| Compound | Space group | Case | Functional | Remark | Result |
|---|---|---|---|---|---|
| indium nitride | P6₃mc | wurtzite structure, in shear on (0001) along [1-100], other stresses relaxed | DFT (r2SCAN) | - | strain along the plane normal under 36.8% shear 1.0 %; strain along the plane normal under 38.5% shear 1.0 % |
| water-induced In–P bond scission in aqueous In(OH)₂(H₂O)-PH₂ (a molecular model of InP) | - | 6 further explicit waters, in pure water, hydrolysis | LC-ωPBE-D3(BJ)/SMD//B3LYP-D4 | this method missed its lab check; in ωB97M-V/SMD it lies below a neighboring minimum, so is no barrier from that side; includes the metal's uptake of water; the metal may hold too few waters | ΔG of TS2 vs. separated reactants (In–P cleavage, 25 °C) 11.0 kJ/mol |
| third transition state in the aqueous cleavage of the Si-N bond of Si(NH2)2(OH)-NH2 (a cluster model of silicon nitride) by HF with HCl | - | 3 further explicit waters, etchant at 1 mol/L, its parts already together, associative path; at this point: 2 H transfers | B3LYP-D4/C-PCM | - | r(Si–N_leaving) 1.959 Å; magnitude of the unstable-mode frequency 597 cm^-1 |
| the reaction Al(C2H5)3I* + Cu* → Al(C2H5)2I* + Cu(C2H5)* on Al/Cu-terminated η2-CuAl(001) (axes b < c < a) | - | - | harmonic transition-state theory on optB88-vdW//rev-vdW-DF2 | the same calculation in rev-vdW-DF2 missed its lab check on barriers; the path's real top is probably higher; only an estimate, as no saddle converged | log10 of the forward rate coefficient in s⁻¹ per surface site at 200 °C, for unit coverages of the reactants 4.6; log10 of the forward rate coefficient in s⁻¹ per surface site at 300 °C, for unit coverages of the reactants 6.0; log10 of the forward rate coefficient in s⁻¹ per surface site at 400 °C, for unit coverages of the reactants 7.0; log10 of the reverse rate constant in s⁻¹ at 300 °C, per site at unit coverages -0.3 |